Formula, Case, Functional, Remark, +3/+2 transition level above the VBM of bixbyite In₂O₃ [eV], +2/+1 transition level above the VBM of bixbyite In₂O₃ [eV], +1/0 transition level above the VBM of bixbyite In₂O₃ [eV]
N_O-H complex near the amorphous Al₂O₃/bixbyite In₂O₃(001) interface, "7.2 Å away from interface 1, within the bixbyite In₂O₃", DFT (r2SCAN), one site in one model; a metastable level in HSE06; the passivant doesn't stay bonded at the defect; the same calculation in HSE06 missed its lab check, 0.77, 0.29, 0.23